- Ta5NbS8 (space group Pm): vdW-DF-cx density of states within about 0.4 eV of the Fermi level 0.400 states/eV per atom
- Pt<sub>2</sub>Se<sub>10</sub>Sn<sub>2</sub>Ta (space group P-3m1), +1.6% axial strain along [1-100] at fixed cross-section: r²SCAN+D3(BJ) density of states within about 0.4 eV of the Fermi level 0.204 states/eV per atom, energy relative to the unstrained cell 2.575 meV/atom, uniaxial stress, positive in tension 2.117 GPa
- AgAl<sub>3</sub>InRu<sub>2</sub> (space group Amm2), +1.2% (001) biaxial strain: DFT-PBEsol density of states within about 0.4 eV of the Fermi level 0.435 states/eV per atom, energy relative to the unstrained cell 2.269 meV/atom, mean in-plane stress, positive in tension 2.080 GPa
- CaCuRuSi<sub>2</sub> (space group F222), I-4m2-type ordering: DFT-HSE06 density of states within about 0.4 eV of the Fermi level 0.429 states/eV per atom